extra F atom at an interstitial site in a stack of monoclinic HfO2(010) between TiN(001) electrodes, distance to the outermost electrode plane 2.0 Å, interface 1, sheet density 9.4×10¹³ cm⁻² | HSE06 (remark: one site in one model; the defect moves or rebonds away from this site; includes another atom's leaving its site) | Bader electrons gained by the electrode from the defect: -0.46 | Bader charge on F: -0.82 e
Al adatom on Al-terminated D023 Al3Zr(001), most stable termination, unreconstructed | RPBE (remark: not checked against measurements; this ideal face wouldn't be stable in equilibrium) | effective formation energy for the stoichiometric composition of the bulk at 300 °C, relative to that bulk: 0.09 eV
pristine Ru(0001) compared to a-TiO2 with a surface OH density of 4.1 per nm², initial uptake of tricarbonyl(trimethylenemethane)ruthenium after the inhibitor acetic acid (100 Pa; a layer with a one-molecule gap in each cell wherever it stays), precursor pressure at the surface 10 Pa | transition-state theory on r²SCAN+rVV10 (no better than guessing on published processes) (remark: this method missed its lab check on sticking probabilities; first steps on ideal surfaces, not a film's selectivity; one patch of a glass that a learned potential made; the limits are for a further step that takes 1 s or no time; this approach missed its lab check on selectivity; uptake on Ru(0001) is rough) | lower limit of the common logarithm of the Ru(0001)-to-TiO2 uptake-rate ratio at 250 °C: -11.1 | lower limit of the common logarithm of the Ru(0001)-to-TiO2 uptake-rate ratio at 350 °C: -9.3 | maximum log10 ratio of uptake rates, Ru(0001) over TiO2, at 250 °C (upper bound): -10.0 | maximum log10 ratio of uptake rates, Ru(0001) over TiO2, at 350 °C (upper bound): -6.4
otherwise H-covered Ge(001)-2×1, reaction Si2H6(g) → Si2H5* + H* (dissociative adsorption; Si2H5 goes to the Ge atom and H to the Sn atom) at the two atoms of one dimer (bare Ge and bare Sn), 2.56 nm² cell | rev-vdW-DF2//r²SCAN+rVV10 (remark: r2SCAN+rVV10 missed its lab check on barriers; a lower path may exist) | Ea from the adsorbed state: 0.81 eV | ETS − E(separated reactants): 0.42 eV | ΔE‡_rev: 1.40 eV | overall activation energy, largest rise from any state to a later one: 0.81 eV
pair of neutral Rb and Hf atoms in vacuum, lowest state found, head-on (180° c.m. scattering), c.m. energies | scalar-relativistic MP2 (remark: not checked against measurements) | r_min at 300 eV: 0.930 Å | r_min at 1000 eV: 0.685 Å | r_min at 3000 eV: 0.507 Å
O-atom loss on electron ionization of gaseous MoO(OH)2 (products: Mo(OH)2⁺ + O + 2 e⁻) | CCSD(T)//ωB97X-D3(BJ) (remark: not checked against measurements; some of this molecule's thresholds have a large triples correction; a ground state's spin is unsure) | thermochemical threshold at 0 K: 13.83 eV
hydrogen-terminated Si(110) surface, reaction Si3H8(g) + H* → SiH3* + Si2H6(g) (exchange with a surface group; the molecule's Si atom gives one of its own H atoms to the leaving group, and takes the surface's) at a surface Si atom, surface supercell of 1.25 nm² | transition-state theory on ωB97M-V//r²SCAN+rVV10 with a CCSD(T) cluster correction (remark: not checked against measurements) | log10 of the reaction rate per free site in s⁻¹ from the gas at 1 Torr and 400 °C: -10.2 | log10 of the reaction rate per free site in s⁻¹ from the gas at 1 Torr and 600 °C: -7.5 | log10 of the reaction rate per free site in s⁻¹ from the gas at 1 Torr and 800 °C: -5.8 | log10 of the reaction rate per free site in s⁻¹ from the gas at 1 Torr and 1000 °C: -4.6 | log10 k (s⁻¹) for barrier crossing from the adsorbed state, 400 °C: -1.8 | log10 k (s⁻¹) for barrier crossing from the adsorbed state, 600 °C: 1.4
Si-terminated C54 TiSi2(010) with one adsorbed F atom per cell, cut with its top layer 0.72 Å above the next (Ti) layer, 163 Å² surface cell, with a the shortest axis and c the longest | r²SCAN + Boltzmann transport (remark: this method missed its lab check on pure metals; the bare face reconstructs in this cell) | complement of the specularity parameter, 1 - p (0 for specular scattering): 0.517 | (ρ_film − ρ0)·t/2 for a thick film with two identical surfaces, averaged over current directions: 10.00 μΩ cm nm | resistivity increase due to surface scattering times film thickness, per surface, for thick films carrying current along [100]: 6.95 μΩ cm nm | resistivity increase due to surface scattering times film thickness, per surface, for thick films carrying current along [001]: 13.15 μΩ cm nm | effective diffuse-scattering area per defect: 13.8 Å² | Δ(ρt) relative to the clean surface, per defect per nm²: 2.68 μΩ cm nm
Gd-substituted wurtzite GaN (50% cation-site substitution), zero stress, one Ga24Gd24N48 special quasirandom structure (SQS), single-domain | PBEsol (remark: not checked against measurements) | second-order elastic constant C11: 172 GPa | second-order elastic constant C12: 113 GPa | second-order elastic constant C13: 109 GPa | second-order elastic constant C33: 162 GPa | second-order elastic constant C44: 55 GPa
pair of neutral Cr and In atoms in vacuum, lowest state found, head-on (180° c.m. scattering), c.m. energies | scalar-relativistic MP2 (remark: not checked against measurements) | r_min at 3000 eV: 0.4272 Å
gas-phase reaction WOF4 + HI → WOF3I + HF | PW6B95-D3(BJ)//ωB97X-D3(BJ) (remark: the same calculation in ωB97M-V missed its lab check on activation energies) | 298 K activation enthalpy for the singlet channel measured from the separated-reactant asymptote: 57.6 kJ mol⁻¹
rhombohedral BaTiO3 [R3m], As on O's site | r²SCAN with HSE06 band edges (remark: an unsure finite-size correction; the host's gap is unsure; this method missed its lab check) | (+5/+3) CTL above the VBM: 1.59 eV | (+5/+3) CTL below the CBM: 2.36 eV
wurtzite GaN with 6.25% Mg and 2.08% Mo on the cation sublattice, relaxed lattice parameters and positions (zero stress), one Ga44Mg3MoN48 SQS, no configurational averaging | r²SCAN+rVV10 | mean basal-plane Born effective charge of Ga (⊥ c): 2.66 e | mean c-axis Born effective charge of Ga: 2.78 e | mean basal-plane Born effective charge of Mg (⊥ c): 1.84 e | mean c-axis Born effective charge of Mg: 2.08 e | mean basal-plane Born effective charge of Mo (⊥ c): 3.43 e | mean c-axis Born effective charge of Mo: 4.48 e
amorphous GaZnO_x (Ga/Zn = 2/1), Ga atom (neighbours O at 1.82, 1.95, 1.96, 2.01 and 2.10 Å; nearest metal Ga at 3.00 Å; 5.12 Å from the defect) at an O vacancy (charge +1; the missing O was bonded to 3 Ga; nearest metals Ga at 1.7 Å, Ga at 2.4 Å, Zn at 3.3 Å, Zn at 3.4 Å and Ga at 3.5 Å) | r²SCAN (remark: not checked against measurements; a learned potential made the glass; this method's Ga and In couplings were 30 to 70% too small in two measured radicals; the isotropic part lacks core polarization; this form is never the stable one in HSE06) | ⁶⁹Ga Fermi-contact hyperfine constant: 21.5 MHz | principal value of A(⁶⁹Ga) with the smallest magnitude: 20.9 MHz | ⁶⁹Ga hyperfine principal value (intermediate in magnitude): 20.9 MHz | largest-magnitude principal value of the ⁶⁹Ga hyperfine tensor: 22.7 MHz
Co [P6_3/mmc], N atoms randomly occupying interstitial sites, 6.2 defects per 100 lattice sites, initialized ferromagnetically, no phonons, orientationally averaged, Mott two-current model without spin mixing | LDA + Kubo-Greenwood on PBEsol geometries (remark: not checked against measurements; spin mixing could raise it; functionals differ widely on it) | ρ0: 43.0 uOhm cm | concentration-normalised residual resistivity of the defects: 6.9 μΩ cm per % of sites
the gas-phase dissociation NbI → Nb + I | CCSD(T)//ωB97X-D3(BJ) (remark: not checked against measurements; includes a large, rough spin-orbit shift) | bond dissociation energy (BDE) at 0 K: 3.16 eV
H atom loss from gaseous ScH2(NH2) to form ScH(NH2) | r²SCAN-D4//ωB97X-D3(BJ) (remark: not checked against measurements) | bond dissociation energy (BDE) at 0 K: 3.06 eV
Ir(111) (clean surface), surface Ir atom (bonded to 9 Ir, and to Mg of the adsorbate; level with the adsorbate-free surface's top heavy atom; one of 2 alike) beside intact adsorbed MgCp2, at a coverage of 0.98/nm² | r²SCAN ΔSCF on r²SCAN+rVV10 geometries (remark: its lab check passed, but had no case like this; partly dissociated, with a bond stretched by over 18%) | Ir 4f7/2 BE (vs. EF, one-point calibration to experiment): 60.26 eV | EB(Ir 4f7/2) − EB(substrate Ir 4f7/2): -0.55 eV | Ir 4f7/2 BE shift from the substrate line (initial-state part only): -0.59 eV | screening component of the substrate-referenced iridium 4f7/2 binding-energy shift: 0.04 eV
bare Ru(0001), reaction MoO2Cl2 → MoOCl2* + O* at a full inhibitor layer of pyridine (bound by pyridine → pyridine*; 2.5 per nm²), 1.57 nm² cell, gas at 10 Pa | transition-state theory on rev-vdW-DF2//r²SCAN+rVV10 (remark: not checked against measurements; with estimated vibrations) | log10 of the surface reaction rate constant relative to the adsorbed state, k in s⁻¹, T = 400 °C: -0.7
AlN:In (16.7 cat%), layered hexagonal structure with the layers fixed flat, relaxed lattice parameters and positions (zero stress), one Al40In8N48 SQS, no configurational averaging | r²SCAN+rVV10 | average effective coordination number of Al: 4.4 | average length of bonds to Al: 1.952 Å | average effective coordination number of In: 4.8 | average length of bonds to In: 2.144 Å | average effective coordination number of N: 4.3 | average length of bonds to N: 1.973 Å
amorphous InGaZnO_x (In/Ga/Zn molar ratio 5/1/6), O atom (neighbours Zn at 1.96 Å (which has 4 O), Zn at 1.99 Å (4 O), Zn at 2.04 Å (4 O), Zn at 2.07 Å (4 O); 2.34 Å from the defect) at interstitial H (charge 0; as H on metal; nearest metals Zn at 1.7 Å, Zn at 2.0 Å, Zn at 2.5 Å, In at 2.6 Å and Zn at 3.0 Å) | LAK on r²SCAN geometries (remark: a learned potential made the glass; the structure isn't a minimum in HSE06; this form is never the stable one in HSE06) | ¹⁷O isotropic hyperfine coupling constant: -46.0 MHz | principal value of A(¹⁷O) with the smallest magnitude: -15.0 MHz | ¹⁷O hyperfine coupling Ayy (intermediate-magnitude principal value): -15.0 MHz | ¹⁷O hyperfine coupling Azz (largest-magnitude principal value): -108 MHz
atomic Cl adsorbed on Al-terminated θ-CuAl2(001) precovered with 21.9 Cu per nm², A = 1.46 nm² | rev-vdW-DF2 (remark: the surface itself rearranges; the layer rearranges into a lower form than its reference; the layer has a lower arrangement that the search missed; the layer is metastable) | minimum adsorbate–surface Cl–Cu distance: 2.31 Å
low-density non-crystalline InGaZnO4 (mass density 4.75 g/cm³), O atom (bonded to 2 In and 1 Ga at 1.82 to 2.24 Å), defect-free quenched configuration #7 | LAK on r²SCAN geometries (remark: such values missed their lab check; a learned potential made the glass; the sign means little, as η is near 1) | ¹⁷O quadrupolar coupling constant C_Q: -4.97 MHz
polar orthorhombic (Pca21) ZrO2 with Ti on 6.25% of the cation sites, film orientation (111), -2% biaxial strain, single quasi-random Zr30Ti2O64 supercell, lowest unconstrained path located for switching 32 formula units | HSE06 on r²SCAN+rVV10 geometries | calculated electronic band gap (at the transition state): 4.88 eV